{"compound": "triclinic CsAlAs2Se5", "space_group": "P1", "method": "DD-r2SCANH with spin-orbit coupling", "difference between the lowest direct and fundamental band gaps (E_dir − Eg) in DD-r2SCANH [eV]": 0.35}
{"compound": "tetragonal CuAlSi2P4", "space_group": "I-4", "method": "DD-r2SCANH with spin-orbit coupling", "difference between the lowest direct and fundamental band gaps (E_dir − Eg) in DD-r2SCANH [eV]": 0.00}